Simulation summary

Ta2Co2SiGe (space group Pm), on the lattice of Ta2Pt2SiGe by DFT-r2SCAN (remark: doubtful: the result may have an error that comes from the set-up or the analysis) → mean distance from the Co site to its first shell of neighbours 2.777 Å